Computed values

Ga dangling bond with three N back-bonds and added SH near the Si3N4 interface on the polar faces of GaN, distance from interface 1 0.6 Å, within GaN, (0001) Ga-face in contact with Si3N4 | TASK (remark: one site in one model; shallow levels aren't counted; a lower structure may be missing; the passivant also bonds to other atoms; a nearby site is lower; a lower state of another sort isn't counted; the defect moves or rebonds away from this site; the carrier is trapped on other atoms nearby; its depth differs with its charge) | most stable defect charge state with the Fermi energy at the valence-band maximum of GaN: 1 e | charge state with the lowest formation energy for EF at the CBM of GaN: 0.00 e
oxygen vacancy near the interface of (0001)-oriented GaN with Al2SiO5, 3.3 Angstrom into the amorphous Al2SiO5 layer from interface 1, the Ga-face (0001) GaN/Al2SiO5 interface, site bonded to 2 Al, 1 Si | HISS (remark: one site in one model; shallow levels aren't counted; includes a wider rearrangement of the stack; a lower structure may be missing) | most stable defect charge state with the Fermi energy at the valence-band maximum of GaN: 2 e | charge state with the lowest formation energy for EF at the CBM of GaN: 0.00 e